Simulation summary

r2SCAN gives rhombohedral Ba2TaSbO6 (R3) a formation energy per atom of -2.7 eV per atom. r2SCAN gives cubic BaPtP (P2_13) a formation energy per atom of -1.3 eV per atom. When BeB2 (phase not stated) is measured, the formation enthalpy is -15.5 kcal/mol (298 K). PBEsol gives rhombohedral beryllium diboride (R3m) a formation energy per atom of 0.0 eV per atom. r2SCAN gives Li4CuSbO5 (C2/m) a formation energy per atom of -1.8 eV per atom. r2SCAN+rVV10 predicts that tetragonal KAgSe (P4/nmm) has a formation energy per atom of -0.8 eV per atom. r2SCAN+D4 predicts that ZrAsBr (Pmmn) has a formation energy per atom of -1.3 eV per atom. r2SCAN gives orthorhombic calcium imide (Pnma) a formation energy per atom of -0.9 eV per atom. PBE gives tetragonal NbFeCo2 (P4/mmm) a formation energy per atom of -0.1 eV per atom. Measurements on Al2O3 (α, R-3c) find a formation enthalpy of -3.4735 eV/atom. r2SCAN+rVV10 predicts that CaIrO3-type Al2O3 (Cmcm) has a formation energy per atom of -3.1 eV per atom. PBEsol predicts that AcCuO3 (Pm-3m) has a formation energy per atom of -2.1 eV per atom. r2SCAN+rVV10 predicts that monoclinic Bi2Sn3Se6 (C2/m) has a formation energy per atom of -0.4 eV per atom. r2SCAN gives hexagonal K3TaO4 (P-62m) a formation energy per atom of -2.3 eV per atom.